Simulation summary

compound  symmetry  theory  electron DOS effective mass [m₀]  300 K effective density of conduction-band states N$_C$ [cm^-3]  gap to the next-higher conduction band in the same spin channel [eV]  hole eff. mass [m₀]  density-of-states mass m$_d$* for holes [m₀]  N$_v$ at 300 K [cm^-3]
monoclinic CoPbKCl$_5$  C2/c  r²SCAN+U+rVV10  12  1.1e+21  0.00  2.6  4.5  2.4e+20